First-principles data

With PBEsol with spin–orbit coupling + Landauer transport, we obtain for P solutes at the coherent Σ3 (112) twin, tilt axis [11̄0], in bcc W (substituted for W, areal solute concentration 2.71 atoms/nm²) (remark: the same calculation in r2SCAN missed its lab check on pure metals' clean boundaries; may not be converged) a specific resistance added to the clean boundary's of 0.41 fΩ m², a specific resistance of 1.59 fΩ m², a mean electron reflection probability of 55.5 % and a Landauer conductance per area of 0.3480 ×10¹⁵ S/m².
Calculations on interstitial Si in cubic BAs (F-43m) (neutral, 1e20 defects/cm³) with r²SCAN + T-matrix and Boltzmann transport (remark: this method missed its lab check; its structure depends on the supercell's size) yield a mean phonon-defect scattering rate (1.5 THz) of 10 ns⁻¹, a mean phonon-defect scattering rate (2 THz) of 100 ns⁻¹, a mean phonon-defect scattering rate (3 THz) of 100 ns⁻¹, a mean phonon-defect scattering rate (4 THz) of 120 ns⁻¹, a mean phonon-defect scattering rate (6 THz) of 83 ns⁻¹ and a mean phonon-defect scattering rate (8 THz) of 72 ns⁻¹.
With BEEF-vdW on rev-vdW-DF2 geometries, we obtain for an ordered monolayer of the silanetriol C12H28O3Si (O-H* + R-Si(OH)3 → O-Si(OH)2R* + H2O, R = dodecyl) on hydroxylated rutile SnO2(110), with 4.7 terminal OH and 4.7 bridging OH per nm² (remark: not checked against measurements; sensitive to the slab's thickness; the silanes aren't cross-linked; a small difference, which magnifies errors; at one density or more, includes a rearrangement of the surface) a reaction energy per added molecule (on going from 3.11 to 4.66 per nm², negative if favourable) of 0.4 eV.
Calculations on Bi on Si's site next to Pt on Si's site in diamond cubic Si (Fd-3m) (net spin 1 μB at charge 0 and 0 μB at charge -1, in a metastable form at charge -1) with HISS (remark: the spin is unsure; such values missed their lab check) yield an emission width at 0 K (electron capture at charge 0) of 0.09 eV and an emission width at 0 K (hole capture at charge -1) of 0.11 eV.